First-principles data

Task: estimate the harmonic transition-state theory on r2SCAN+rVV10//rev-vdW-DF2 result for the reaction Mo(N(CH3)2)2* + H* → Mo(N(CH3)2)* + HN(CH3)2* on Mo/Si-terminated tetragonal MoSi2(110) (remark: the same calculation in rev-vdW-DF2 missed its lab check on barriers; the saddle is only one stage's, and another may be higher; DFT didn't follow the whole path).
Answer: log10 of the forward rate constant in s⁻¹ (200 °C, per site at unit coverages) -1.4, log10 of the forward rate constant in s⁻¹ (300 °C, per site at unit coverages) 1.1, log10 of the forward rate constant in s⁻¹ (400 °C, per site at unit coverages) 2.9 and log10 of the backward rate constant in s⁻¹ (300 °C, per site at unit coverages) 7.4

Task: estimate the r2SCAN+rVV10 on rev-vdW-DF2 geometries result for an ordered monolayer of the thiol C6HF5S (R-SH → RS* + H*, R = pentafluorophenyl, H* on a surface anion) on bare rutile SnO2(110) (remark: not checked against measurements; sensitive to the slab's thickness; a small difference, which magnifies errors).
Answer: reaction energy per added molecule (on going from 1.86 to 2.33 per nm², negative if favourable) -1.9 eV and reaction energy per added molecule (on going from 2.33 to 3.11 per nm², negative if favourable) -1.7 eV

Q: What does HSE give for a N(i)-N(i) pair in 4H-CSi (ground-state configuration in each charge state) (remark: not checked against measurements)?
A: The lowest principal value of the elastic dipole (positive if it expands the crystal) (charge 0) is 9.7 eV, the middle principal value of the elastic dipole (positive if it expands the crystal) (charge 0) is 17.8 eV and the highest principal value of the elastic dipole (positive if it expands the crystal) (charge 0) is 52.1 eV.

Q: What does r²SCAN give for (01-12) cleavage with H occupying interstitial sites on the fracture plane in rhombohedral Al2O3 [R-3c] (corundum-structured, H coverage of the cleavage plane 1 per primitive (1×1) cell or 4.1 nm⁻², uncharged cell, cleaved at a 1.35 Å gap between atomic layers, O as the outer layer of each face) (remark: on a k-mesh that may miss the band edges)?
A: The calculated band gap (at a rigid opening of 0.25 Å) is 2.81 eV, the calculated band gap (at a rigid opening of 0.39 Å) is 2.68 eV, the calculated band gap (at a rigid opening of 0.45 Å) is 2.61 eV, the calculated band gap (at a rigid opening of 0.65 Å) is 2.42 eV, the calculated band gap (at a rigid opening of 0.9 Å) is 2.21 eV and the calculated band gap (at a rigid opening of 1.4 Å) is 1.98 eV.

Q: What does r²SCAN give for the point defect Cd(N) in cubic NZr [Fm-3m] (remark: not checked against measurements)?
A: The solution energy (against bulk Cd and N2) is 9.86 eV.

Task: estimate the r2SCAN+rVV10 result for SiMeCl3 adsorbed on bare monoclinic ZrO2(-111) (coverage 0.75 per nm², intact) (remark: at best metastable, as a reacted form is lower in r2SCAN+rVV10).
Answer: shortest bond from adsorbate Cl to surface Zr 2.66 Å, shortest bond from adsorbate Si to surface O 1.71 Å, largest change in Si-Cl bond length on adsorption 0.194 Å, largest change in Si-C bond length on adsorption 0.029 Å and largest change in C-H bond length on adsorption 0.001 Å

Task: estimate the r2SCAN + T-matrix result for the point defect Fe(i) in beta-N4Si3 [P63/m] (q = +1, 3 unpaired spins) (remark: not checked against measurements; the defect's scattering is probably a little low; a charged defect's resonance can depend on the cell's size; leaves out scattering by the defect's spin or reorientation; this method makes the pure crystal's conductivity far too high).
Answer: lowest resonant phonon-scattering frequency (sharp or broad, from the scattering phase shifts) 3.8 THz

Q: What does r²SCAN give for wurtzite-type GaN with lithium substituted on 8.33% and titanium on 16.7% of the cation sites (stress-free, Ga36Ti8Li4N48 SQS supercell, one configuration) (remark: not checked against measurements)?
A: The electromechanical coupling kt² is 2.8 %.

Q: What does GGA-PBEsol give for Pca2₁ Hf0.5Zr0.5O2 with an uncompensated oxygen-vacancy concentration of 1.56% of the O sublattice (biaxially strained (+2%) (001) film, single Hf16Zr16O63 SQS, coherent polarization reversal, O-crossing path through Pbcm (cation planes traversed)) (remark: the same calculation in r2SCAN+rVV10 missed its lab check; real films switch at far lower fields)?
A: The intrinsic coercive field from the path's steepest slope (forward) is 14.3 MV/cm and the intrinsic coercive field from the path's steepest slope (backward) is 14.5 MV/cm.

Task: estimate the binary-encounter-Bethe (BEB) theory on G0W0 levels//ωB97X-D3(BJ) result for gaseous ClO2 (name: chlorine dioxide) (remark: not checked against measurements).
Answer: electron-impact ionization rate coefficient (Maxwellian electrons, kT = 2 eV) 5.7e-17 m³/s, electron-impact ionization rate coefficient (Maxwellian electrons, kT = 3 eV) 6e-16 m³/s, electron-impact ionization rate coefficient (Maxwellian electrons, kT = 5 eV) 4.9e-15 m³/s and electron-impact ionization rate coefficient (Maxwellian electrons, kT = 10 eV) 3.1e-14 m³/s

Task: estimate the r2SCAN+rVV10 result for Ca- and Ta-codoped o-HfO2 (Pca2₁), Ca at 3.12% and Ta at 6.25% of the cation sublattice (zero pressure, single Hf29Ta2CaO64 SQS realization, uniform (no nucleation or domain walls) switching through the tetragonal phase) (remark: not checked against measurements).
Answer: switching barrier 75.3 meV per formula unit, energy of the reversed state relative to the start, with the dopants left in place -4.0 meV per formula unit and spontaneous polarization (half the charge switched along c) 54.2 μC/cm²

Task: estimate the r²SCAN result for S-substituted 4H-SiC (P63mc, 6.25% of C atoms replaced, dopant density 3.0×10²¹ cm⁻³) (charge-neutral periodic doping, hexagonal site bonded to 4 silicon atoms, cell fixed to the undoped r2SCAN lattice, dopant site symmetry 3m, no spin-orbit interaction) (remark: not checked against measurements; the structure may be peculiar to so small a cell; another form is close in energy, and other methods may prefer it; the conduction band edge is ill-defined).
Answer: shift on doping of the fourth-lowest level into which the conduction band edge splits 0.320 eV and spectral weight of the fourth-lowest level into which the conduction band edge splits 24 %